Simulation summary

Crystal & Space group & System & experimental value & Method & Remark & Work function φ [eV] \\
\hline
C49-TiSi$_2$ & - & (001) surface, 3.6 Å thin film & TiSi2 (Fddd): work function = 3.95 eV & DFT (LDA) & - & 4.55 \\
In & - & slab model of the (001) surface, slab thickness of about 13 Å & - & DFT (PBEsol) & - & 4.01 \\
rhombohedral PbSiC$_2$ & No. 160 & (11-20) surface, 5.1 Å thin film & - & DFT (PBEsol) & - & 4.79 \\
tetragonal Pd$_4$S & No. 114 & (001) surface, 8.3 Å thin film & - & DFT (PBEsol) & - & 4.83 \\
SnCuO2 & P4mm & sheet, 4 layers & - & DFT (LDA) & doubtful: the k-mesh, or the interpolation on it, may be too coarse & 5.17 \\
tetragonal YNi$_2$Ge$_2$ & No. 139 & (100) surface, 6.1 Å thin film & - & DFT (LDA) & - & 4.21 \\
corundum V$_2$O$_3$ & No. 167 & (0001) surface, 9.5 Å thin film & V2O3 (R-3c): work function = 4.9 eV (average for clean surface) & PBE+D2 & - & 3.25 \\
ZrN & P63/mmc & (10-10) surface, 5.5 Å film & ZrN (Fm-3m): work function = 3.9 eV & DFT (PBEsol) & - & 3.48 \\
Co & - & slab model of the (111) surface, ca. 10 Å thick, outermost cobalt exchanged for iron & - & DFT (PBEsol) & - & 5.23 \\
rhombohedral Ga & No. 166 & (0001) surface, 18.4 Å thin film & Ga (Cmce): work function = 4.2 eV (metallic) & DFT (PBEsol) & - & 4.50 \\
monoclinic TaWS$_4$ & No. 8 & ultrathin sheet, number of layers: 1 & - & optB88-vdW & - & 6.08 \\
Li2AgCd & F-43m & (100) surface, 6.9 Å film & - & rev-vdW-DF2 & - & 3.83 \\